Compound, Space group, System, Functional, Remark, log₁₀ solubility of F (F/host atomic ratio) at 100 °C, log₁₀ solubility of F (F/host atomic ratio) at 400 °C, log₁₀ solubility of F (F/host atomic ratio) at 800 °C
Re, "P63/mmc, #194", "fluorine in an interstitial position, in equilibrium with HF and H2 at 1 bar each, compound phases excluded", r2SCAN, not checked against measurements, -66.2, -38.8, -26.1
Os, P63/mmc, "F trapped at a vacancy, vacancies in equilibrium, under 1 bar each of HF and H2, if no compound forms", PBEsol on rescaled r2SCAN geometries, not checked against measurements, -85.5, -49.3, -32.4
Ta4N3, "I4/mmm, #139", "fluorine in an interstitial position, at 1 bar F2, assuming no compound formation", RPBE on rescaled r2SCAN geometries, not checked against measurements, -11.8, -8.5, -6.9